First-principles data

SCAN+rVV10 predicts that the neutral point defect Vac_W (next to 4 Mo and 4 W) in Mo4W3 [I4/mmm] (calculated in a cell of 35 atoms) has a D(E) averaged from about 0.4 eV below to about 0.4 eV above EF of 0.533 states/eV per atom. HSE06 hybrid DFT predicts that GaOs4 [I4/m] has a D(E) averaged from about 0.4 eV below to about 0.4 eV above EF of 0.677 states/eV per atom. BEEF-vdW predicts that Ge8Si3Sn3 [Cm] has a D(E) averaged from about 0.4 eV below to about 0.4 eV above EF of 0.071 states/eV per atom. DFT (PBEsol) predicts that the neutral point defect Ga_i in GaPd2SrZn [I-4m2] (calculated in a cell of 25 atoms) has a D(E) averaged from about 0.4 eV below to about 0.4 eV above EF of 0.445 states/eV per atom. HSE06 hybrid DFT gives the neutral point defect Vac_Sr in CoCuP2Sr2 [P-6m2] (calculated in a cell of 24 atoms) a D(E) averaged from about 0.4 eV below to about 0.4 eV above EF of 0.163 states/eV per atom, a near-EF spin polarization of 24.93 % and a maximum site-projected spin moment of 1.791 Bohr magnetons. HISS predicts that the point defect Pd_Rh in MgRhZr [Pnma] (1 in every 8 substituted) has a D(E) averaged from about 0.4 eV below to about 0.4 eV above EF of 0.465 states/eV per atom. N12 predicts that Al8CoSc2 [P4/mmm] has a D(E) averaged from about 0.4 eV below to about 0.4 eV above EF of 0.341 states/eV per atom. DFT (PBEsol) predicts that L12 FePd3 has a D(E) averaged from about 0.4 eV below to about 0.4 eV above EF of 1.026 states/eV per atom, a near-EF spin polarization of -50.70 % and a maximum site-projected spin moment of 3.329 Bohr magnetons. When FePd3 (Pm-3m) is measured, the ordered moment is 3 μB (Cu3Au (L1_2) type, ordered, for Fe, extrapolated to 0 K, neutron diffraction and magnetization). r2SCAN meta-GGA predicts that the point defect Fe_Cr in hollandite Cr4KO8 (dopant: Fe, 25%) has a D(E) averaged from about 0.4 eV below to about 0.4 eV above EF of 0.245 states/eV per atom and a near-EF spin polarization of 66.76 %. OFR2 predicts that a neutral Ba vacancy in BaCrNiAs2 [I-4m2] (25-atom cell) has a D(E) averaged from about 0.4 eV below to about 0.4 eV above EF of 0.395 states/eV per atom, a near-EF spin polarization of 50.84 %, a net spin magnetization integrated over the cell of 8.002 Bohr magnetons and a maximum site-projected spin moment of 2.330 Bohr magnetons. OFR2 gives the neutral point defect B_i in In3Sn [P4/mmm] (calculated in a cell of 32 atoms) a D(E) averaged from about 0.4 eV below to about 0.4 eV above EF of 0.470 states/eV per atom. vdW-DF2 predicts that Co2HfSi2 [I4/mmm] has a D(E) averaged from about 0.4 eV below to about 0.4 eV above EF of 0.624 states/eV per atom. r2SCAN meta-GGA gives Te substituting for Se in Ti3Se [P1] (1 in 8) a D(E) averaged from about 0.4 eV below to about 0.4 eV above EF of 0.781 states/eV per atom. HSE06 hybrid DFT gives WNi12Zn3 [P4/mmm] a D(E) averaged from about 0.4 eV below to about 0.4 eV above EF of 0.300 states/eV per atom, a near-EF spin polarization of -23.57 % and a maximum site-projected spin moment of 0.655 Bohr magnetons. DFT (PBEsol) gives Nb5PdTi2 [I4/mmm] a D(E) averaged from about 0.4 eV below to about 0.4 eV above EF of 1.399 states/eV per atom. DFT-LDA gives AgBa4Mg3 [P4/mmm] a D(E) averaged from about 0.4 eV below to about 0.4 eV above EF of 0.896 states/eV per atom.